First-principles data

CuSiZn in F-43m (in the AuCuSi lattice) was studied in hybrid DFT (HSE06), where its electronic density of states near the Fermi level (within about 0.2 eV) equals 0.274 states/eV per atom and its avg. Fermi velocity v_F equals 11.89 10⁵ m/s. Within DFT (PBEsol), Cu2GaLaTi in I-4m2 (remark: doubtful: two programs disagree under PBEsol) is found to have a free-carrier plasma energy in the c direction of 2.060 eV and a ρ_0 × λ (∥ c) of 27.40 10⁻¹⁶ Ω m². TiGaAl2 in I4/mmm was studied in hybrid DFT (HSE06) (remark: without LO-TO splitting), where its highest optical phonon frequency at Γ equals 351 cm^-1. Within SevenNet-0 (machine-learned potential), AlCu2GaOSe3 in P1 is found to have a G_Hill of 20.29 GPa, a VRH-averaged elastic modulus E of 50.01 GPa, a Voigt-Reuss-Hill Poisson ratio ν_VRH of 0.233, a polycrystalline longitudinal sound velocity of 3.367 km s⁻¹, an aggregate shear-wave velocity V_S of 1.987 km s⁻¹ and an elastic Debye temperature θ_D of 244.6 K. Within PET-OMat-S (machine-learned potential), Ag6InSn in Fm-3m is found to have a heat of formation of -0.02 eV per atom. Within DFT (r2SCAN), B19 IrMo (remark: without LO-TO splitting) is found to have a highest optical phonon frequency at Γ of 221 cm^-1. Within PET-MAD-S 1.6 (machine-learned potential), A15 vanadium-gallium in Pm-3n (biaxially strained by +3% in the (001) plane, cell otherwise fixed) is found to have a lowest optical-branch frequency at the BZ center (negative for an imaginary mode) of 92.91 cm^-1. Within DFT (PBEsol), Mg3RhSi2Y3 in P-62m is found to have a K_0 of 80 GPa. orthorhombic CuO2Sr (at 2.5 gigapascals) was studied in DFT (PBEsol), where its volume per atom equals 13.6 Å³/atom. Within WC, β-HgS in F-43m (+3% biaxial strain in the (001) plane) (remark: doubtful: the pseudopotential, basis or grid may have caused an error) is found to have a lowest optical-branch frequency at the BZ center (negative for an imaginary mode) of 189.2 cm^-1. Within WC, ordered W0.5Mo0.5Al5 in P312 is found to have a volume per atom of 15.2 Å³/atom. Ca2F6Mg in P-31m (uniaxially strained by +1.5% along [0001]) was studied in N12-SX, where its calculated min. direct gap equals 9.304 eV. Within SevenNet-l3i5 (machine-learned potential), AgInScY in F-43m (remark: without LO-TO splitting) is found to have a highest optical phonon frequency at Γ of 130 cm^-1. Ba2H2Se in I4/mmm was studied in DFT-LDA (remark: doubtful), where its directional harmonic mean hole mass ⟨1/m_h*⟩⁻¹ equals 0.529 m_e. As2Ba2Sr in P-3m1 (biaxially strained by +0.75% in the (0001) plane) was studied in DFT-LDA, where its strain energy equals 0.838 meV atom⁻¹ and its mean in-plane normal stress in the tension-positive convention equals 0.556 GPa. Li2AcAlSe3S in Cm was studied in MACE-MPA-0 (machine-learned potential), where its heat of formation equals -1.46 eV per atom.